Computed values

formula; system; theory; remark; lower limit of log10 of the uptake rate on Ru(0001) over that on InGaZnO4 (150 °C); lower limit of log10 of the uptake rate on Ru(0001) over that on InGaZnO4 (250 °C); lower limit of log10 of the uptake rate on Ru(0001) over that on InGaZnO4 (350 °C); upper limit of log10 of the uptake rate on Ru(0001) over that on InGaZnO4 (150 °C); upper limit of log10 of the uptake rate on Ru(0001) over that on InGaZnO4 (250 °C); upper limit of log10 of the uptake rate on Ru(0001) over that on InGaZnO4 (350 °C)
clean Ru(0001) surface versus an a-InGaZnO4 surface with 6.9 OH groups per nm²; initial uptake of tricarbonyl(2,3-dimethylbutadiene)ruthenium with no inhibitor, precursor gas at 10 Pa; transition-state theory on optB88-vdW//r2SCAN+rVV10 (no better than guessing on published processes); "r2SCAN+rVV10 missed its lab check on sticking probabilities; first steps on ideal surfaces, not a film's selectivity; one patch of a glass that a learned potential made; the limits are for a further step that takes 1 s or no time; the slab has a lower form; this approach missed its lab check on selectivity; uptake on Ru(0001) may be too high"; 6.7; 6.6; 6.6; 11.2; 10.1; 9.3